Calculated properties

compound, case, method, remark, result
wurtzite AlN, "Zn at the Al position next to Ti at the Al position (Zn_Al–Ti_Al), charge +1, spin 1/2, about Cs symmetry, nucleus: N with 3 Al at 1.90 to 1.91 Å and 1 Zn at 2.21 Å, with the most spin", r2SCAN on HSE06 geometries, in a test radical the isotropic part was over 25% off the all-electron value, a_iso(¹⁴N) 31.3 MHz; axial part b of the ¹⁴N hyperfine interaction (A∥ = a_iso + 2b) 25.5 MHz
hexagonal GaN, "Co at the Ga position (Co_Ga), charge +1, spin 5/2, about C3v symmetry, nucleus: N with 1 Co at 1.91 Å and 3 Ga at 1.98 to 1.99 Å, 1.91 Å from the atom with the most spin, mean of 3 alike", DD-PBE0 on HSE06 geometries, -, a_iso(¹⁴N) 6.64 MHz; axial part b of the ¹⁴N hyperfine interaction (A∥ = a_iso + 2b) 1.83 MHz; C_Q(¹⁴N) 0.18 MHz; Voronoi spin population of the atom 0.359 electrons
zinc-blende BN, "Fe at the B position (Fe_B), charge 0, spin 5/2, about Td symmetry, nucleus: N with 4 B at 1.54 to 1.57 Å, 3.98 Å from the atom with the most spin, mean of 12 alike", HSE06 hybrid DFT, -, a_iso(¹⁴N) 0.80 MHz; axial part b of the ¹⁴N hyperfine interaction (A∥ = a_iso + 2b) 0.21 MHz; C_Q(¹⁴N) -0.34 MHz; EFG asymmetry parameter η 0.10; Voronoi spin population of the atom 0.011 electrons; integrated s spin density inside the atomic PAW sphere 0.001 electrons